DFT results

At the HSE (33% exact exchange) defect energies in mass action level, InP doped to 10^16.3 cm⁻³ with magnesium and grown at 750 °C with the anion chemical potential a fraction 1 of the way from the anion-poor to the anion-rich limit (remark: in holes, at the solubility limit) shows a common logarithm of the doping limit per cubic centimetre of 16.41.
According to VASP (PBEsol with hybrid band edges), ZnTe, doped with 10^17.4 cm⁻³ As, grown at 720 °C with anion share 0.2 (remark: in holes, at the solubility limit) has a common logarithm of the doping limit per cubic centimetre of 18.94.